- InAl2P2As in P3m1, neutral P vacancy (next to 3 Al and 1 In), 24-atom cell: r²SCAN (remark: doubtful: the moment doesn't fit the electron count, so bands are partly filled on this k-mesh) total spin moment per cell 0.777 Bohr magnetons, largest atomic spin magnetic moment 0.052 Bohr magnetons